When rhombohedral Ba4Sr5Mn8TiO27 (space group R3m, rhombohedral) is calculated with r2SCAN+U, the magnetic moment is 0.0 μ_B/atom. When hexagonal Mn3Ge is calculated with r2SCAN, the theoretical density is 7.22 g/cm³, the ΔE vs. competing phases is 36 meV atom⁻¹, the atomization energy per atom is 3.51 eV atom⁻¹ and the total DOS at the Fermi energy is 0.59 per eV per atom. We ran r2SCAN+rVV10 on rhombohedral KLaTe2(10-14) (space group R-3m, rhombohedral) and found that its E_vac − E_VBM is 4.9 eV. We ran r2SCAN on RaLa24As23 (space group I422) and found that its theoretical density is 6.74 g/cm³, its ΔE vs. competing phases is 322 meV atom⁻¹, its atomization energy per atom is 4.81 eV atom⁻¹ and its total DOS at the Fermi energy is 0.35 per eV per atom. We ran r2SCAN on tetragonal Co4Rh5Zn (space group P4/mmm, tetragonal) and found that its magnetic moment is 1.3 μ_B/atom. When monoclinic CuMg4O5(116) (space group C2, monoclinic) is calculated with r2SCAN+U, the surface energy γ is 1.0 J m-2. When AgBiCu15Ga8Al7Te32 (space group P1) is calculated with HSEsol, the theoretical density is 5.80 g/cm³ and the ΔE vs. competing phases is 16 meV atom⁻¹. We ran r2SCAN+rVV10 on monoclinic P4O6S (space group P2_1/c, monoclinic) and found that its V/N is 16 Å³/atom. When the (112) surface of TaP (space group I41md) is calculated with BEEF-vdW, on RPBE's structures, the E_ads(N) from BEEF-vdW is -1.24 eV. When orthorhombic LaBi2Cu3O3S3 (space group Pmmn, orthorhombic) is calculated with r2SCAN, the V/N is 16 Å³/atom. When AlAs (F-43m) is measured, the smallest direct gap is 3.0 eV (300 K). We ran r2SCAN+rVV10 on AlAs and found that its calculated direct gap Eg^dir is 2.66 eV. When trigonal Ti16N17 (space group P-3m1, trigonal) is calculated with r2SCAN+rVV10, the bulk elastic modulus is 292 GPa. We ran r2SCAN+rVV10 on CdI2-type MgCl2 and found that its magnetic moment is 0.0 μ_B/atom. When monoclinic RhVO4 (space group P2/c, monoclinic) is calculated with r2SCAN+U, the V/N is 10 Å³/atom. When In2Ga4SeS5 (space group Cc) is calculated with r2SCAN+rVV10, the calculated band gap is 1.7 eV. When cubic Fe2CoPt (space group Fm-3m, cubic) is calculated with r2SCAN, the V/N is 13 Å³/atom. When monoclinic Pt4Ge2As3Se3 (space group P2_1, monoclinic) is calculated with r2SCAN, the calculated band gap is 0.0 eV. We ran r2SCAN on orthorhombic TaVB3 (space group Cmcm, orthorhombic) and found that its magnetic moment is 0.0 μ_B/atom. When Sr2Th3Sn3C (space group P63/mcm) is calculated with r2SCAN, the formation energy from the elements is -0.7 eV atom⁻¹. We ran r2SCAN+rVV10, against HSE06's band edges on a H interstitial defect in trigonal Be3AlAsTe3 (space group P3m1, trigonal) and found that its defect donor level below the conduction band edge is 1.73 eV, its acceptor ionization energy ΔEA from the valence band edge is 0.75 eV, its deepest defect transition level, from the nearer of the VBM and CBM is 0.75 eV and its H⁺ interstitial formation energy at the valence band edge is 1.13 eV. We ran r2SCAN+rVV10 on the (100) surface of La32BTe23 (space group I-4) and found that its surface energy γ is 0.9 J m-2. When Hf5N4 (space group I4/m) is calculated with r2SCAN, the magnetic moment is 0.0 μ_B/atom. When orthorhombic Lu7Pt16Cu7BeZn (space group Imm2, orthorhombic) is calculated with r2SCAN, the V/N is 16 Å³/atom. We ran r2SCAN on monoclinic CuSc12Ti12N20 (space group Pm, monoclinic) (no spin) and found that its V/N is 11 Å³/atom.